First-principles data

Al(EtCp)Cl adsorbed on Al/Ir-terminated IrAl(110)
functional: rev-vdW-DF2
shortest Al–Ir bond length between adsorbate and surface: 2.52 Å
shortest bond from adsorbate Al to surface Al: 2.55 Å
shortest C–Ir bond length between adsorbate and surface: 2.22 Å
shortest C–Al bond length between adsorbate and surface: 2.31 Å
maximum C–C bond distance in the adsorbate: 1.53 Å
r(Al–C) within the adsorbate: 2.19 Å